Formula, Space group, Case, Method, Remark, Result
H-covered Ge(001)-2×1 whose top layer is Si, -, "reaction H* + H* → H2(g) (recombinative desorption) at neighbouring atoms of two dimers in one row (Si-H and Si-H), surface supercell of 2.56 nm²", transition-state theory on r²SCAN+rVV10, this method missed its lab check on barriers, base-10 logarithm of the barrier-crossing rate constant in s⁻¹ at 300 °C -6.3; base-10 logarithm of the barrier-crossing rate constant in s⁻¹ at 400 °C -3.3; base-10 logarithm of the barrier-crossing rate constant in s⁻¹ at 500 °C -1.0
IGZO, P2/m, "defect pair of substitutional Si on the Ga site and substitutional Li on the Zn site (Si_{Ga}–Li_{Zn}), cation-ordered structure, total magnetic moment 1 μB for q = +1 and 0 μB for q = 0", HISS, "such barriers missed their lab check, and real ones can be far lower", "Eb,n (classical, CC diagram, q = +1 before capture) 0.57 eV"
amorphous oxide of In and Ga in the atomic ratio 2:1, -, "12 non-hydroxyl O atoms (those within 4 Å of the defect) at interstitial H (charge -1; as a hydroxyl; nearest metals Ga at 2.6 Å, In at 2.7 Å, In at 2.7 Å, In at 2.8 Å and Ga at 3.0 Å)", DFT-r2SCAN, "not checked against measurements; a learned potential made the glass; it may ionize in a larger cell; metals trap two of the electrons, and in HSE06 such forms are almost never as stable as charge +1; without the cell's charged background, about 0.2 eV higher per unit of positive charge", average initial-state O 1s core-level binding energy shift relative to the same atoms in the defect-free structure 0.03 eV
titanium disilicide, Cmcm, "substitutional Mg on the Si site (Mg_{Si}), lowest-energy inequivalent site", DFT-r2SCAN, not checked against measurements, heat of solution of magnesium (references: bulk Mg and bulk Si) 0.73 eV
Si–O bond scission in Si(CH₃)₂(OH)–OSiH₃ (low-k SiCOH cluster model) by HF together with H₃O⁺ in water, -, "adduct-free direct pathway, 1 M etchant as a preformed complex, 3 added explicit waters", PBE0-D3(BJ)/SMD//B3LYP-D4, this method missed its lab check, "log10 k (Eyring, per bond, k in s⁻¹, 25 °C, 1 M preassociated etchant) -2.6"
pristine W(110) slab, -, "band of the N-H stretch of NH bonded to C and two W (one mode per cell) at the reacting site after the step aniline → NHPh* + H* (aniline dissociates at a bond to H), simulation cell of 1.1 nm²", DFT-PBEsol, not checked against measurements; the product may have lower forms, absolute IR intensity A per cell (E-field perpendicular to the surface) 3.9 km/mol
pristine copper (100) substrate, -, "intact adsorbed H2S, adsorbate coverage of 0.99 per nm²", r²SCAN on r²SCAN+rVV10 geometries, -, Φ_(surface+adsorbate) 4.02 eV
interstitial F in the subsurface region of the Si-terminated h-MoSi₂(101̄1) surface, -, "F areal density 1.4 nm⁻², energetically preferred site in the top 2.15 Å of the solid", rev-vdW-DF2, -, maximum relaxation distance of any host atom 0.97 Å; elastic energy of the host crystal 2.88 eV
SnF₄(001) surface, -, "ligand transfer F* + AlCl(CH3)2 → Cl* + AlF(CH3)2, which hands Cl to a top Sn atom (originally bonded to 6 F), cell area 1.65 nm²", r²SCAN+rVV10, -, "chlorine-tin distance in the transition-state geometry, for the bond that forms 2.31 Å; aluminum-fluorine distance in the transition-state geometry, for the bond that forms 2.33 Å; aluminum-chlorine distance in the transition-state geometry, for the bond that breaks 2.78 Å; fluorine-tin distance in the transition-state geometry, for the bond that breaks 2.26 Å; lower bound on the magnitude of the transition-state imaginary frequency 123 cm-1"
one H atom on free-standing graphene with a divacancy rebuilt as three pentagons and three heptagons, -, -, rev-vdW-DF2 on r²SCAN+rVV10 geometries, "r2SCAN+rVV10 missed the one such barrier measured; bonds of the sheet break open; partly strain, at r2SCAN+rVV10's lattice constant", energy barrier for passing through the sheet from the landing site 2.72 eV; energy of the membrane-crossing transition state relative to the separated atom and sheet 0.08 eV; permeation transition-state energy relative to ½ H₂ 2.50 eV; TS energy for passing through the layer relative to the pristine-layer adatom 1.02 eV
"Ge(100)-(2×1), with one OH and one H on each dimer, and every OH on the same side of the row", -, "band of the bend of GeH bonded to three Ge (the higher in wavenumber of 2 such; one mode per cell) at the reacting site after the step O-H* + Hf(NMe2)4 → O-Hf(NMe2)3* + HNMe2, 1.3 nm² cell", DFT-PBEsol, not checked against measurements; another conformer than in r2SCAN+rVV10; the product may have lower forms, absolute IR intensity A per cell (E-field perpendicular to the surface) 0.4 km/mol
a-InGaZnO (In:Ga:Zn = 5:1:6), -, "Zn atom (bonded to 4 O; 2.40 Å from the defect) at interstitial H (charge -1; as a hydroxyl; nearest metals Zn at 2.2 Å, Zn at 2.4 Å, In at 2.5 Å, Zn at 2.7 Å and In at 2.7 Å)", DFT-r2SCAN, "such values missed their lab check; a learned potential made the glass; it may ionize in a larger cell; metals trap two of the electrons, and in HSE06 such forms are almost never as stable as charge +1", ⁶⁷Zn quadrupolar coupling constant C_Q -9.3 MHz; electric field gradient asymmetry parameter 0.09